Calculated properties

ordered In₀.₅Ga₀.₅S₀.₂₅Se₀.₇₅ (space group P3m1), neutral sulfur-on-selenium antisite defect (site 1 of 3), under -0.5% of biaxial strain in the (0001) plane, 32-atom cell, from the pure elements by PBE+D3(BJ) (remark: doubtful) -> E_f -0.35 eV
SrHfNi₂Sb₂ (space group R3m), neutral strontium vacancy defect, 24-atom cell, from the pure elements by PET-OMat-S (machine-learned potential) -> E_f 2.59 eV
MgPb₃Se₄ (space group R-3m), neutral magnesium vacancy defect, 32-atom cell, from the pure elements by rSCAN (remark: doubtful: it includes the strain energy of another functional's geometry) -> E_f 3.64 eV
Sn₄Ge₂Se₃Te₃ (space group Pm), neutral germanium vacancy defect (next to 1 Se and 5 Te), 24-atom cell, from the pure elements by LDA (remark: doubtful: it includes the strain energy of another functional's geometry) -> E_f 0.77 eV